the reaction N2O* → N2* + O* on Rh(111) precovered with 3.0 PF3 per nm², 1.01 nm² cell
functional: rev-vdW-DF2
remark: this method missed its lab check on clean surfaces' barriers
activation energy (Ea) relative to the adsorbed reactant state: 0.10 eV
reverse activation barrier from the separately adsorbed products: 2.67 eV
ETS relative to the gas-phase reactant: -0.43 eV
transition-state energy relative to that on the clean surface, both referenced to the gas phase: -0.03 eV

reaction Ru(dmbd)(CO)3* → Ru(dmbd)(CO)2* + CO* on Ru(10-15) precovered with 1.2 dmbd per nm², 1.69 nm² cell, dmbd: 2,3-dimethylbutadiene
functional: rev-vdW-DF2
remark: this method missed its lab check on clean surfaces' barriers; an adsorbed state may be short-lived; only an estimate, as no saddle converged
activation energy (Ea) relative to the adsorbed reactant state: 0.26 eV

SiH4(ads) → SiH3(ads) + H(ads) on acetylacetonate-covered Mo(321) (1.8 ligands/nm²), 1.67 nm² cell, acac: acetylacetonate
functional: optB88-vdW//rev-vdW-DF2
remark: the same calculation in rev-vdW-DF2 missed its lab check on clean surfaces' barriers; an adsorbed state may be short-lived; it may split as it lands; the layer has a lower arrangement that the search missed
activation energy (Ea) relative to the adsorbed reactant state: 0.03 eV

reaction IrCp(CO)2* → Ir(cyclo[CCHCHCHCH])(CO)2* + H* on Ir(111) precovered with 5.0 O per nm², 1.61 nm² surface supercell
functional: optB88-vdW//rev-vdW-DF2
remark: the same calculation in rev-vdW-DF2 missed its lab check on clean surfaces' barriers; an adsorbate's ring lies on the surface, and has nearly left its metal
activation energy (Ea) relative to the adsorbed reactant state: 0.68 eV